Formula & Space group & System & Functional & Remark & Luminescence band width at 0 K for capture of a hole by the defect with charge -2 [eV] \\
\hline
monoclinic HfO2 & P21/c & La on Hf's site next to a vacancy of O, on the O site with 3 Hf neighbours at a mean 2.08 Å, net spin 0 μB at charge -1 and 1 μB at charge -2 & DD-r²SCAN & the host also self-traps holes; such values missed their lab check & 0.49 \\